When the reaction Ge-S + H2O → Ge-OH + H-S of one molecule with one Ge-S bond in GeS2 (amorphous) (one site chosen for a low-lying TS, d(Ge–S) = 2.15 Å, ∠Ge–S–Ge = 105°, 3 S on the attacked Ge, 2 Ge on the leaving S) is calculated with r2SCAN+rVV10 (remark: this method missed its lab check on reaction energies; a learned potential made the glass; the attacked bond doesn't fully break), the energy of reaction from the separated gas molecule and glass, negative when energetically favored is -0.81 eV.